compound & space group & case & method & N(E) within ~0.4 eV of E$_F$ [states/eV per atom] \\
\hline
hexagonal HfMoN$_2$ & P-6m2, No. 187 & Zr substituting for Hf (Zr$_\text{Hf}$), Zr doping level: 25% & WC & 0.293 \\